Q: What does PBEsol+D3(BJ) give for Ba2CuAuO4 (P4/mmm) (-2% biaxial strain in the (100) plane)?
A: The N(E) within ~0.2 eV of EF is 0.708 states/eV per atom and the largest single-site spin moment (m_max) is 0.000 Bohr magnetons.

Q: What does r2SCAN+D3(BJ) give for Ga2SiSe (I-42d) (+1% biaxial strain in the (100) plane)?
A: The calculated E_gap is 1.30 eV.

Task: estimate the PBEsol result for Ru5Pt (P-6m2, No. 187).
Answer: ΔHf 0.01 eV atom⁻¹

Task: estimate the HLE17 result for Ba2BiNbO6 (C2/m, No. 12) (remark: doubtful).
Answer: me* 0.67 m_e

Task: estimate the r2SCAN+rVV10 result for Sn6TeSe3 (Amm2).
Answer: N(E) within ~0.2 eV of EF 0.357 states/eV per atom

Task: estimate the HSE06 result for CaZrF6 (C2/m) (on the lattice of CaTiF6).
Answer: calculated lowest direct bandgap 9.474 eV

Q: What does PBEsol+U+D4 give for BaCaOS (P63mc, No. 186) (remark: doubtful)?
A: The harmonic mean of the directional hole effective masses is 2.395 m_e.

Q: What does LDA give for NaSnAs (P3m1)?
A: The bulk modulus is 31 GPa.